Computed values

At the PET-OMAD-S (machine-learned potential) level, the ScTi4Ir5 (110) surface (P4/mmm) (d_slab = 8.3 Å) shows a surface formation energy of 2.21 J/m2. According to HSEsol, a (11-20) film of Rb4BeP2 (about 9 Å thick (on the ordered crystal's own axes), with Cd for the outermost Be) has an electron affinity of 2.07 eV. According to DFT-PBEsol, a (110)-oriented slab of Sc3BC3 (thickness: approx. 12 Å, indexing: ordered cell, substitution: Hf for outermost Sc) has a density of electronic states g(E) within roughly 0.2 eV on either side of the Fermi level of 0.282 states/eV per atom. At the MGGAC level, CaMgAg5 (I-4m2) (remark: doubtful) shows a density of electronic states g(E) within roughly 0.2 eV on either side of the Fermi level of 0.380 states/eV per atom. According to BEEF-vdW, the Ti2NbRu3 (101) surface (P4/mmm) (d_slab = 8.7 Å) has a work function Φ of 4.03 eV. At the DFT-r2SCAN level, a neutral vacant Co site in NbCo2Al3 (P4/mmm) (supercell size: 24 atoms) shows an average outward movement of the atoms coordinating the defect site of -0.064 Å and a largest displacement magnitude among host-lattice atoms of 0.072 Å. According to DFT-HSE06, Al at the Pd position (11-fold site) in Fe2P-type Pd2Si (with 2.78% aluminum) has a density of electronic states g(E) within roughly 0.4 eV on either side of the Fermi level of 0.115 states/eV per atom. According to DFT-PBEsol, hcp Ni (P63/mmc) has a total magnetic moment per atom of 0.58 Bohr magnetons per atom. As measured, Ni (fcc, Fm-3m) has a saturation moment per atom of 0.61 μB. According to DFT-HSE06, a neutral vacant Mn site in L12 MnPd3 (Pm-3m) (supercell size: 32 atoms) has a density of electronic states g(E) within roughly 0.4 eV on either side of the Fermi level of 0.424 states/eV per atom, a spin polarization around the Fermi energy of -47.63 %, a total magnetic moment per cell of 37.78 μB and a largest local magnetic moment (spin contribution) of 4.480 μB. According to PBEsol+DMFT, Cd at the Ag position in CrAg3Se4 (P-43m) (with 16.7% cadmium) has a largest screened d-shell local moment in the paramagnetic phase of 2.041 μB and a maximum equal-time d-shell moment of 2.641 μB. According to DFT-HSE06, the RuRhCoAl (11-20) surface (P3m1) (d_slab = 4.1 Å) has a total magnetic moment per atom of 1.12 Bohr magnetons per atom. At the HSEsol level, MoVSe2Te2 (P3m1) shows a largest local magnetic moment (spin contribution) of 1.290 μB.